Simulation summary

BiNbSe in C2/m was studied in DFT-r2SCAN, where its electrons per atom (filled shells, Bi 6s) equals 1.8, its band centre from the Fermi level (filled shells, Bi 6s) equals -11.15 eV, its electrons per atom (filled shells, Bi 6p) equals 3.1, its band centre from the Fermi level (filled shells, Bi 6p) equals -2.89 eV, its electrons per atom (filled shells, Nb 4d) equals 4.3 and its band centre from the Fermi level (filled shells, Nb 4d) equals -2.55 eV.